Simulation summary

[PBE] Ge3Si3N8 (space group R-3m): calculated bandgap energy = 2.55 eV
[PBEsol+D3(BJ)] cubic Li2AgSn (space group F-43m, no. 216), 5 GPa: DOS near EF (about ±0.2 eV) = 0.229 states/eV per atom, mean magnitude of the group velocity on the Fermi surface = 11.03 10⁵ m/s